First-principles data

r2SCAN predicts that CrMoNb<sub>2</sub> in Imma has an average net Bader charge per Nb atom of 0.43 e, an average net Bader charge per Mo atom of -0.54 e and an average net Bader charge per Cr atom of -0.31 e.